We ran PET-OMAD-S+D3(BJ) (machine-learned potential) on the (11-20) surface of MgZn3Te4 in P3m1 (6.5 Å film) and found that its surface energy γ is 0.53 J/m².
We ran HSE06 on the (010) surface of TiPdSi in Pnma (7.5 Å film) (remark: doubtful: it includes the strain energy of another functional's geometry) and found that its surface energy γ is 2.37 J/m².
When the Rh1 Ti2 (001) surface in Cmcm, no. 63 (10.9-Å-thick slab) is calculated with r2SCAN, the surface energy γ is 2.06 J/m².
We ran LDA on the Ag1 O2 Tl1 (112̄0) surface in R3̄m, no. 166 (3.4-Å-thick slab) and found that its surface energy γ is 0.68 J/m².